Simulation summary

| crystal | system | functional | remark | initial-state O 1s core-level shift (CLS) from the mean O binding energy in the defect-free film [eV] | initial-state O 1s core-level shift (CLS) from the same atom's binding energy in the pristine structure [eV] |
|---|---|---|---|---|---|
| a-InGaZnO4 | O atom (bonded to 2 In, 1 Ga and 1 Zn; 3.20 Å from the defect) at an O vacancy (charge 0; the missing O was bonded to 1 In, 1 Ga and 2 Zn; nearest metals Ga at 1.8 Å, In at 2.3 Å, Zn at 2.5 Å, Zn at 2.5 Å and Zn at 3.2 Å) | r²SCAN | not checked against measurements; a learned potential made the glass; with the core hole its sign may differ | 0.33 | 0.06 |